First-principles data

formula & space group & theory & shear modulus (Hill average) [GPa] & Young's modulus (Hill average) [GPa] & elastic constant C11 [GPa] & elastic constant C12 [GPa] & elastic constant C13 [GPa] & elastic constant C33 [GPa] \\
\hline
tetragonal SnRuSr2O6 & P4/mmm & MACE-MPA-0 (machine-learned potential) & 69.66 & 181.1 & 237.6 & 113.3 & 99.57 & 256.4 \\